Computed values

Crystal; Case; Method; Intrinsic atomic orbital partial charge on lead [e]; Intrinsic atomic orbital charge on the citrate ligand [e]; Average intrinsic atomic orbital (IAO) charge per coordinated water molecule [e]; IAO charge on the most positive H [e]
[Pb(C₆H₅O₇)(H₂O)₂]⁻ in aqueous solution; "roughly square pyramidal, singlet, ligand bound by 1 alcohol OH and 2 carboxyl O, protonated at coordinated alcohol O; ligand, in any protonation state: citrate"; ωB97M-V/SMD//B3LYP-D4 with no outer waters; 1.29; -2.42; 0.07; 0.421